compound, theory, remark, optical constant n at 633 nm
amorphous In57Zn38Si5 oxide, r2SCAN with HSE06's shift, a learned potential made the glass, 2.107
"amorphous silicon lanthanum magnesium potassium oxide (La/(Si+La+Mg+K) = 0.3, Mg/(Si+La+Mg+K) = 0.08, K/(Si+La+Mg+K) = 0.06)", r2SCAN with HSE06's shift, a learned potential made the glass, 1.690
a-ZTO (Zn:Sn = 55:45), r2SCAN with HSE06's shift, a learned potential made the glass, 2.077
a-SiC1.381 (mass density 2.608 g cm⁻³), r2SCAN with HSE06's shift, a learned potential made the glass; this method failed a lab check: refractive index, 2.947